Formula & Case & Method & Remark & Result \\
\hline
Si(001)-(2×1) with SB steps having rebonded edges and H passivation away from the reaction site & reaction CH3* + H* → CH4(g) (recombinative desorption) at two neighbouring rebonded atoms at a step's foot (Si-CH3 and Si-H), 4.73 nm² cell & transition-state theory on RPBE//r²SCAN+rVV10 & r2SCAN+rVV10 missed its lab check on barriers; a state with two lone dangling bonds may have a lower, spin-polarized form & log10[k(400 °C)/s⁻¹] -7.9; log10[k(600 °C)/s⁻¹] -3.0; log10[k(800 °C)/s⁻¹] 0.0; log10[k(1000 °C)/s⁻¹] 2.2 \\
SiO2 (amorphous, free surface OH: 1.4 nm⁻²) & etch step (*O)3Si(OH) + HF(g) + H2O(g) → (*O)3SiF + H2O(g) + H2O(g) (HF replacing OH, with H2O as the proton's relay), at the Si that starts bonded to O at 1.62, O at 1.64, O at 1.64 and O at 1.66 Å, whose 1.62 Å bond breaks, 1.45 nm² cell & transition-state theory on rev-vdW-DF2//r²SCAN+rVV10 & r2SCAN+rVV10 missed its lab check on barriers; a lower adsorbed state, with the proton already passed, may exist; one patch of a glass that a learned potential made; one site of one small amorphous model; other bonds change too; the products lie above the transition state; the surface is metastable, as it has a lower form & log10 of the rate constant in s⁻¹ for reaction from the adsorbed state at 25 °C 1.8; log10 of the rate constant in s⁻¹ for reaction from the adsorbed state at 250 °C 6.1; log10 of the rate constant in s⁻¹ for reaction from the adsorbed state at 600 °C 8.2 \\
Si(001)-(2×1):Cl at an in-plane strain of +1.5% & reaction Ge (second layer) + Si (top layer) → Ge (top layer) + Si (second layer) (direct exchange between the top two layers; the two bonded atoms swap places directly, with no adatom or vacancy to help), 2.44 nm² cell & transition-state theory on r²SCAN+rVV10 & not checked against measurements & log10[k(400 °C)/s⁻¹] -12.5; log10[k(600 °C)/s⁻¹] -6.4; log10[k(800 °C)/s⁻¹] -2.7; log10[k(1000 °C)/s⁻¹] -0.1 \\